clean TiN(100), reaction Ru(EtCp)2 → C14H17Ru* + H* (by C-H scission, on the surface's metal atoms; Ru(EtCp)2 = bis(ethylcyclopentadienyl)ruthenium) at a full inhibitor layer of CF3COOH (bound by CF3COOH → C2O2F3* + ½ H2; 5.6 per nm²), cell footprint 1.78 nm², gas pressure set to 10 Pa
functional: transition-state theory on rev-vdW-DF2//r2SCAN+rVV10
remark: not checked against measurements; from a constrained structure, not a true saddle; the final products' energy is unknown; with estimated vibrations
lg(r_net / s⁻¹) per site, competing pathways excluded, T = 150 °C: -44.8
lg(r_net / s⁻¹) per site, competing pathways excluded, T = 250 °C: -36.4
lg(r_net / s⁻¹) per site, competing pathways excluded, T = 350 °C: -30.7

ordered GeSe₀.₇₅S₀.₂₅ [#2], B_Ge, ordered-alloy cell, site 2i, Se coordination number 3, mean interatomic distance to these Se atoms 2.55 Å
functional: DD-RSH-CAM
remark: this method missed its lab check
(+/-) defect level above the top of the valence band: 1.05 eV
(+/-) defect level below the bottom of the conduction band: 0.38 eV

interstitial H in amorphous In-Zn oxide (In:Zn = 1:1), mean over 4 sites with 2 Zn around the site
functional: DFT-HSE06
remark: a learned potential made the glass; probably too shallow; leaves out levels buried in the valence band; some of its traps are shallow in r2SCAN, and may ionise in a larger cell
filled Kohn-Sham level of H relative to the conduction band minimum, charge -1: -1.48 eV

an O vacancy in amorphous In-Ga oxide (In:Ga = 1:2), 180-atom sample no. 1
functional: HISS
remark: a learned potential made the glass; not checked against measurements; corrected for the glass's own relaxation
energy separation EC − ET for the +2/0 transition between the lowest-energy sites of the two charge states: 0.00 eV

reaction GaHI⁺(g) → GaI(g) + H⁺(g)
functional: ωB97M-V//ωB97X-D3(BJ)
remark: not checked against measurements
reaction energy for dissociation at 0 K: 7.30 eV

4H-silicon carbide, Nᵢ-Cᵢ complex, 4H stacking, Q = 0, electron spin 1/2, roughly C1 defect geometry
functional: r2SCAN on HSE06 geometries
remark: this charge is never the stable one
summed spin population Σρ(C): 0.77 electrons
summed spin population Σρ(N): 0.01 electrons
summed spin population Σρ(Si): 0.22 electrons

gaseous SiHBr, name: bromosilylene
functional: binary-encounter-Bethe (BEB) theory on Hartree-Fock orbitals with an ωB97M-V threshold
remark: not checked against measurements
total electron-impact ionization cross section Q_ion(10 eV): 0.159 Å²
total electron-impact ionization cross section Q_ion(12 eV): 0.687 Å²
total electron-impact ionization cross section Q_ion(15 eV): 2.17 Å²
total electron-impact ionization cross section Q_ion(20 eV): 4.29 Å²
total electron-impact ionization cross section Q_ion(30 eV): 6.74 Å²
total electron-impact ionization cross section Q_ion(50 eV): 8.14 Å²

gaseous BCl2(acac), name: (acetylacetonato)dichloroborane
functional: ωB97X-D3(BJ)
shortest center-to-ligand B-Cl distance: 1.809 Å
maximum B–Cl distance (central atom to ligand): 1.840 Å
B–O interatomic distance (central atom to ligand): 1.498 Å
∠Cl–B–Cl: 114 deg
smallest chlorine–boron–oxygen angle: 108 deg
largest ∠Cl–B–O: 109 deg

reaction Mo((CH3)3CN)2(HN(CH3)2)(N(CH3)2)N* → Mo((CH3)3CN)2(N(CH3)2)N* + HN(CH3)2* on Mo/N-terminated β-Mo2N(001)
functional: harmonic transition-state theory on rev-vdW-DF2
remark: this method missed its lab check on barriers; the program warned about an electronic state; only an estimate, as no saddle converged
log10 of the reverse rate coefficient in s⁻¹ per surface site at 300 °C, for unit coverages of the reacting species: -1.4

non-crystalline InGaZnO₄, O atom (bonded to 2 In, 1 Ga and 1 Zn; 2.82 Å from the defect) at interstitial H (charge -1; as a hydroxyl; nearest metals Zn at 2.2 Å, Zn at 2.3 Å, Ga at 2.4 Å, In at 2.7 Å and In at 3.0 Å)
functional: LAK on r2SCAN geometries
remark: such values missed their lab check; a learned potential made the glass; it may ionize in a larger cell; metals trap two of the electrons, and in HSE06 such forms are almost never as stable as charge +1; includes a lasting rearrangement of the glass
¹⁷O quadrupole coupling C_Q (eQV_zz/h): 3.39 MHz

gas-phase dissociative ionization e⁻ + IrCp(OH2) → Ir(OH2) + Cp⁺ + 2 e⁻
functional: B2GP-PLYP-D3(BJ)//ωB97X-D3(BJ)
remark: not checked against measurements; includes a large, rough spin-orbit shift; a ground state's spin is unsure
thermochemical threshold at 0 K: 11.83 eV

methylated amorphous SiO₂ as a model for SiOCH, with 2.8 Si–CH₃ nm⁻² and 1.4 OH nm⁻², reaction O-H* + Ru(EtCp)2 → O-Ru(EtCp)* + EtCpH (Ru(EtCp)2 = bis(ethylcyclopentadienyl)ruthenium) at a full inhibitor layer of butyltrihydroxysilane (bound by Si(nBu)(OH)3 → SiC4H11O3* + H*; 2.8 per nm²), lateral cell area: 1.45 nm²
functional: r2SCAN+rVV10
remark: one patch of a glass that a learned potential made; the slab may have a lower form
reacting H-C distance at the transition state: 1.49 Å
reacting Ru-O distance at the transition state: 2.23 Å
reacting O-H distance at the transition state: 1.21 Å
reacting ruthenium–carbon distance at the transition state, shortest of 5: 2.44 Å
reacting Ru-C distance at the transition state, longest of 5: 3.64 Å

reaction Al(N(CH3)2)(CH3)2* → Al(CH3)2* + N(CH3)2* on Mo(111)
functional: rev-vdW-DF2
remark: this method missed its lab check; only an estimate, as no saddle converged
barrier height from the adsorbed reactant to the transition state: 0.53 eV
transition-state energy relative to the gas-phase reactant: -3.03 eV

alumina [#167], α-Al2O3 structure type, biaxial tension, εxx = εyy, σzz = 0, z ⊥ (11-20)
functional: DFT-r2SCAN
remark: on a k-mesh that may miss the band edges
calculated band-gap energy under 0% equibiaxial strain: 7.19 eV
calculated band-gap energy under 0.8% equibiaxial strain: 7.04 eV
calculated band-gap energy under 2% equibiaxial strain: 6.73 eV
calculated band-gap energy under 4% equibiaxial strain: 6.21 eV
calculated band-gap energy under 6% equibiaxial strain: 5.70 eV
calculated band-gap energy under 8% equibiaxial strain: 5.20 eV

amorphous phase of In-Ga-Zn-O with 1:3:2 cation stoichiometry, In atom (bonded to 5 O; 3.89 Å from the defect) at an O vacancy holding two H (charge 0; as two H on metals; the missing O was bonded to 2 In, 1 Ga and 1 Zn; nearest metals In at 1.6 Å, Ga at 1.8 Å, Zn at 2.7 Å, In at 3.3 Å and Ga at 3.8 Å)
functional: HSE06 on r2SCAN geometries
remark: such values missed their lab check, which had only other elements; a learned potential made the glass; the structure isn't a minimum in HSE06; includes a lasting rearrangement of the glass
QCC C_Q for In-115: 284 MHz

CH₂C* on γ-TiAl(110) with Al termination
functional: RPBE//rev-vdW-DF2
remark: the same calculation in rev-vdW-DF2 missed its lab check
formation energy relative to CH₄(g) and H₂(g): 2.71 eV

Ni_3 cluster on the clean W-terminated WC(0001) surface, unreacted on the surface
functional: r2SCAN+rVV10
remark: this method missed its lab check
energy of the heaped or upright form less the flat-lying form: 2.39 eV

gas-phase insertion Pt(MeCp)(CH3)3 + SiH2 → Pt(SiH2CH3)(MeCp)(CH3)2
functional: transition-state theory with Eckart tunneling on PBE0-D3(BJ)//ωB97X-D3(BJ)
remark: the same calculation in ωB97M-V missed its lab check on rates; a lower saddle may exist; may be far slower at low pressure
log10 of the bimolecular rate constant in cm³/(molecule·s) at 100 °C (high-pressure limit): -13.5
log10 of the bimolecular rate constant in cm³/(molecule·s) at 200 °C (high-pressure limit): -13.7
log10 of the bimolecular rate constant in cm³/(molecule·s) at 300 °C (high-pressure limit): -13.9
log10 of the bimolecular rate constant in cm³/(molecule·s) at 400 °C (high-pressure limit): -13.9

polar orthorhombic ZrO₂ (space group 29) with cation-site Al at 6.25% and compensating O vacancies on 1.56% of the O sublattice, (111) film, in-plane biaxial strain -1%, a single quasi-random Zr₃₀Al₂O₆₃ configuration
functional: HSE06 on r2SCAN+rVV10 geometries
remark: not checked against measurements; the polar phase is strongly distorted
calculated band gap (counting any defect levels): 5.20 eV

product complex of the gas-phase silylation Ni(CH2CHCH2)Cp + SiH2Cl2 → Ni(SiHCl2)Cp + CH3CHCH2, singlet state
functional: ωB97X-D3(BJ)
r(H–C) for the bond made in the reaction: 1.10 Å
Mayer bond order (MBO) of the H–C bond created during the reaction: 0.96

gas-phase dissociation AlMe(SiMe3) → Al(SiMe3) + CH3
functional: ωB97M-V//ωB97X-D3(BJ)
remark: not checked against measurements
bond dissociation energy D_0: 2.13 eV

HfSiO4 [I41/amd], Al on Si's site, charge 0, spin 1/2, about Cs symmetry, nucleus: O with 1 Si at 1.63 Å and 2 Hf at 2.12 to 2.27 Å, 2.8 Å from the atom with the most spin, mean of 2 alike
functional: r2SCAN on HSE06 geometries
remark: a lower, rearranged state exists; in a test radical the isotropic part was over 25% off the all-electron value
¹⁷O hyperfine coupling (Axx + Ayy + Azz)/3: -4.11 MHz
axial component of the ¹⁷O hyperfine tensor, (A∥ − A_iso)/2: -4.84 MHz

SiMe4 adsorbed on bare W(110), 0.88 intact molecules per nm²
functional: r2SCAN+rVV10
net charge of the adsorbed species by Bader partitioning: -0.05 e
change in work function on adsorption (ΔΦ): -0.84 eV

freestanding 2H-phase MoS₂ monolayer with one Mo atom replaced by Nb under 2% in-plane biaxial tension
functional: r2SCAN+rVV10
remark: a lower bound, as the guest's own compounds aren't counted; not checked against measurements
formation energy of the neutral defect under Mo-rich conditions, with μ_Nb referenced to bcc Nb: -0.73 eV
formation energy of the neutral defect under S-rich conditions, with μ_Nb referenced to bcc Nb: -3.46 eV